Simulation summary

Q: What does DFT (r2SCAN) give for LaCo$_{5}$P$_{3}$ (Cmcm)?
A: The net moment is 0.36 μB per atom.

Task: estimate the r²SCAN+U result for CoF2 (P-3m1).
Answer: energy of formation -2.28 eV per atom
Measurements on CoF2 (P42/mnm) find a formation enthalpy of -692 kJ/mol (single crystal, 298 K).

Q: What does r²SCAN+rVV10 give for Cs$_{4}$AgCl$_{3}$ (Pm$\bar{3}$m)?
A: The volume is 43.3 Å³ per atom.

Task: estimate the hybrid DFT (HSE06) result for Y$_{2}$S$_{3}$ (Pnma).
Answer: net moment 0.00 μB per atom

Task: estimate the HSEsol result for Cs$_{2}$TlAcI$_{6}$ (Fm$\bar{3}$m).
Answer: computed band gap 3.76 eV

Task: estimate the hybrid DFT (HSE06) result for NaBC$_{2}$O$_{6}$ (P$\bar{4}$m2).
Answer: net moment 0.00 μB per atom

Task: estimate the r²SCAN+U+rVV10 result for Fe$_{3}$NBr$_{4}$ (P1).
Answer: volume 22.9 Å³ per atom

Q: What does DFT (r2SCAN) give for CaAl$_{2}$Se$_{4}$ (Fd$\bar{3}$m)?
A: The energy of formation is -1.20 eV per atom.